| compound | space group | functional | optical dielectric constant (real part, 633 nm) | Im(ε) at 633 nm |
|---|---|---|---|---|
| FePd2Pt | P4/mmm | r2SCAN | -15 | 25 |
| Hf2V3Ir | R-3m | r2SCAN | -7.5 | 36 |
| MgRuSi | Pnma | r2SCAN | -4.1 | 20 |
| W2OsB2 | Pnnm | r2SCAN | -0.97 | 29 |
| ScAu2Zn2 | I4/mmm | r2SCAN | -9.2 | 15 |
| Y5NiZn4 | P4/mmm | r2SCAN | 1.4 | 14 |
| Ba2La3Se6 | C2/m | r²SCAN+rVV10 | 4.3 | 0.79 |
| Pd3Pt2Ga2 | C2/m | r2SCAN | -6.9 | 20 |
| NiRh2InC | P4/mmm | r2SCAN | 2.3 | 15 |
| CePu2O4 | Fd-3m | r²SCAN+U | 3.8 | 4.0 |
| MgRuGa | Amm2 | r2SCAN | 1.0 | 18 |
| Pd6Cu5Bi | Cmmm | r2SCAN | -6.8 | 19 |
| ScAgZnIn | F-43m | r2SCAN | -9.1 | 24 |
| Cr2RhPt | I-4m2 | r2SCAN | -5.0 | 33 |
| CaIrSn5 | P4/mmm | r2SCAN | -2.7 | 28 |
| Y2RuRh | P4/mmm | r2SCAN | -2.6 | 12 |
| LaMg3Pt2 | Immm | r2SCAN | -7.7 | 12 |
| MnRu3Ga2 | Cmmm | r2SCAN | 1.4 | 16 |
| NbMoGe | Pnma | r2SCAN | 3.7 | 23 |
| Ca3Ag5 | P-62m | r2SCAN | -13 | 7.5 |
| YZrNi8B2 | P6/mmm | r2SCAN | -6.4 | 24 |
| C20H20F6O4PS8 | P-1 | r²SCAN+rVV10 | 3.2 | 0.07 |
| YbRhAl | Pnma | r2SCAN | -3.9 | 17 |
| SrRh5As2 | Immm | r2SCAN | -4.0 | 21 |
| LaYSi | I4/mmm | r2SCAN | 0.66 | 18 |
| Ti3NbPd2 | P4/mmm | r2SCAN | -7.8 | 17 |
| Sc3In3TiS8 | R-3m | r2SCAN | 8.6 | 6.7 |
| SrIn4Ga | Cmcm | r2SCAN | -19 | 25 |
| La3Ga3Ge2 | Cmcm | r2SCAN | 5.6 | 17 |
| Tl4TeSe4 | C2/m | r²SCAN+rVV10 | 18 | 25 |
| CaNiGeH | P4/nmm | r2SCAN | -2.4 | 10 |
| ZnIn | P63/mmc | r2SCAN | -39 | 22 |